Formula, Symmetry, Theory, Equilibrium volume V_0 from ML force field relaxation only (no DFT relaxation) [Å³/atom], "MLIP formation energy (MLIP-relaxed structure, no DFT relaxation) [eV/atom]", "MLIP energy above competing phases (MLIP-relaxed structure, no DFT relaxation) [meV/atom]"
orthorhombic Nb6Si, Pmmn, "a learned potential, on a structure that the potential relaxed and DFT didn't", 17.84, 0.003, 277
La2PtSe, R-3m, "a learned potential, on a structure that the potential relaxed and DFT didn't", 27.79, -1.603, 74